With LAK, we obtain for FeCd6 [Cmcm] a total magnetic moment per atom of 0.35 Bohr magnetons per atom.